Computed values

[r2SCAN] Ag2MnPuO6 in R-3, #148: conduction-band effective mass = 2.20 m_e
[r2SCAN] SrPt2Ga4 in Pnma, #62: product of resistivity and electron mean free path along the least favourable axis = 43.6 ×10⁻¹⁶ Ω m²
[r2SCAN] Sc3Hf2N4 in C2/m: Fermi-level DOS including spin-orbit effects = 0.31 per eV per atom, spin-orbit-corrected cohesive energy E_coh = 6.67 eV atom⁻¹
[r²SCAN+rVV10] K2Tl3AgBr6 in C2/m, #12: mean atoms-in-molecules (AIM) charge on K = 0.83 e, mean atoms-in-molecules (AIM) charge on Tl = 0.66 e, mean atoms-in-molecules (AIM) charge on Ag = 0.53 e, mean atoms-in-molecules (AIM) charge on Br = -0.70 e
[r²SCAN+U] Cu3MnO6 in Cmmm: avg. Im ε_inter for λ from 800 to 2500 nm = 8.3
[r2SCAN] Li3RaAs2 in C2/m: mean atoms-in-molecules (AIM) charge on Li = 0.86 e, mean atoms-in-molecules (AIM) charge on Ra = 1.30 e, mean atoms-in-molecules (AIM) charge on As = -1.94 e
[r2SCAN] LaMn3Si2 in C2/m, #12: DOS(E_F) = 0.67 per eV per atom
[HSE06] ZnZrTe2 in Amm2, #38: computed band gap including spin-orbit coupling = 0.00 eV
[r²SCAN+rVV10] Ag2CdP2S6 in C2/c, #15: avg. Bader vol. (Ag) = 21.4 Å³, avg. Bader vol. (Cd) = 16.7 Å³, avg. Bader vol. (P) = 11.4 Å³, avg. Bader vol. (S) = 25.6 Å³
[r²SCAN+rVV10 shifted to the HSE06 gap] C10H28Cl2N2O2S2 in P-1, #2: direct optical absorption onset E_onset at 1 μm⁻¹ = 6.21 eV, computed blueshift of the absorption onset from the bandgap = 0.09 eV, direct optical absorption onset E_onset at 10 μm⁻¹ = 6.76 eV, absorption coefficient at 589 nm from direct transitions = 0.00 per μm, ideal solar cell efficiency η (thickness L = 0.5 μm, direct absorption) = 0.0 %
[r2SCAN] LaNi2Al in P6_3/mmc, #194: enthalpy of formation = -0.5 eV atom⁻¹
[r²SCAN+rVV10] Cs2MgI3Br in Immm: avg. Bader vol. (Cs) = 39.9 Å³, avg. Bader vol. (Mg) = 6.4 Å³, avg. Bader vol. (I) = 53.8 Å³, avg. Bader vol. (Br) = 38.5 Å³